Computed values

With GGA-PBEsol, we obtain for TiSiC$_{2}$ in No. 156 (+1% uniaxial strain along [0001], other dimensions held) (remark: doubtful) a direction-averaged optical dielectric constant of 14.13.